Calculated properties

crystal & symmetry & system & functional & remark & result \\
\hline
trigonal Ni2Pd3Mg & No. 164 & - & PET-OMat-S (machine-learned potential) & without LO-TO splitting & ω_max(Γ) 305 cm⁻¹ \\
hexagonal Y2O & No. 186 & - & DFT (PBEsol) & - & formation enthalpy -1.9 eV atom⁻¹ \\
cubic RhNaRb2F6 & No. 225 & - & PBEsol+DMFT & - & maximum PM-phase persistent d-shell moment 0.005 μ_B; largest instantaneous d-shell moment m_inst 0.789 μ_B \\
orthorhombic Zr3NbN4 & No. 47 & on the lattice of HfZr3N4 & hybrid DFT (HSE06) & - & electronic density of states near the Fermi level (within about 0.2 eV) 0.322 states/eV per atom \\
monoclinic HgLi2SiS2Se2 & No. 5 & - & DFT (r2SCAN) & - & average distance from the Li site to its 4 nearest neighbors 2.470 Å \\
monoclinic BiLaRb2Te3S & No. 6 & - & DFT-LDA & - & average volume per atom 35 Å3/atom \\
Ni3Ag3Sn2 & P-6m2 & - & hybrid DFT (HSE06) & - & calculated bandgap energy 0.0 eV \\
monoclinic InScYN3 & No. 10 & - & hybrid DFT (HSE06) & - & cell parameter a 5.764 Å; lattice parameter b 3.329 Å; cell parameter along the c axis 7.999 Å; calculated density 6.290 g/cm³; mean nearest-neighbor separation 2.314 Å; lattice angle β of the conventional cell 90.06 degrees \\
orthorhombic Cd6S5Se & No. 21 & - & DFT (r2SCAN) & - & formation enthalpy -0.8 eV atom⁻¹ \\
trigonal TiBaAs2O8 & No. 164 & - & DFT (PBEsol) & - & formation enthalpy -2.1 eV atom⁻¹ \\
orthorhombic ZnHg3CdSe5 & No. 44 & at 4 GPa & hybrid DFT (HSE06) & - & calculated bandgap energy 0.7 eV \\
hexagonal SnTi6Te2 & No. 189 & - & DFT (r2SCAN) & - & electronic density of states near the Fermi level (within about 0.2 eV) 0.891 states/eV per atom; spin polarization near the Fermi level 47.57 %; max. atomic spin moment m_s 0.476 μ_B \\